{"compound": "gaseous HfI(NMe2)2", "system": "name: bis(dimethylamido)iodohafnium", "method": "ωB97X-D3(BJ)", "Hf-I internuclear distance [Å]": 2.725, "central atom–ligand distance d(Hf–N) [Å]": 2.013, "smallest I–Hf–N valence angle [degrees]": 121, "largest iodine–hafnium–nitrogen bond angle [degrees]": 122, "∠N–Hf–N [degrees]": 117}
{"compound": "precursor complex for gas-phase conversion of HfI4 and Si(NH2)4 into Hf(NH2)I3 and SiI(NH2)3", "system": "singlet; second reactant: a molecular model of an amino group; surface modeled: silicon nitride", "method": "ωB97X-D3(BJ)", "Hf–I distance (bond broken in the reaction) [Å]": 2.78, "Hf-I Mayer bond order (bond broken by the reaction)": 0.99, "Si–N distance (bond broken in the reaction) [Å]": 1.78, "Si-N Mayer bond order (bond broken by the reaction)": 0.97, "r(Hf–N) for the bond made in the reaction [Å]": 2.36, "Mayer bond order (MBO) of the Hf–N bond created during the reaction": 0.46}
{"compound": "precursor complex for gas-phase conversion of HfI4 and Si(OH)(OSiH3)3 into Hf(OH)I3 and SiI(OSiH3)3", "system": "singlet; second reactant: a molecular model of a lone silanol; surface modeled: silica", "method": "ωB97X-D3(BJ)", "Hf–I distance (bond broken in the reaction) [Å]": 2.77, "Hf-I Mayer bond order (bond broken by the reaction)": 1.03, "Si–O distance (bond broken in the reaction) [Å]": 1.67, "Si-O Mayer bond order (bond broken by the reaction)": 1.08, "r(Hf–O) for the bond made in the reaction [Å]": 2.34, "Mayer bond order (MBO) of the Hf–O bond created during the reaction": 0.35}